1. cryolite-type Na3YF6 (space group P21/c): PET-MAD-S 1.6 (machine-learned potential) ΔEf -3.55 eV atom⁻¹
2. Mg2YCP (space group P4mm, #99): PET-OMAD-S (machine-learned potential) ΔEf -0.47 eV atom⁻¹
3. GaIn3PAs3 (space group Amm2, #38): PET-MAD-S 1.6 (machine-learned potential) ΔEf -0.39 eV atom⁻¹
4. TiRuO3 (space group R-3, #148): DFT (PBE) ΔEf -1.84 eV atom⁻¹